DFT results

bare Rh(111) surface, C atom (in a molecule with no bond to the surface; bonded to 3 H and C; one of 4 alike) of intact adsorbed SiH3(NiPr2), coverage 1.01 per nm² by PBEsol ΔSCF on r2SCAN+rVV10 geometries (remark: not checked against measurements; at best metastable, as a reacted form is lower) => vacuum-referenced C 1s binding-energy shift (work function of the adsorbate-free surface added) vs. gas-phase SiH3(NiPr2) (C bonded to 3 H and C) -1.18 eV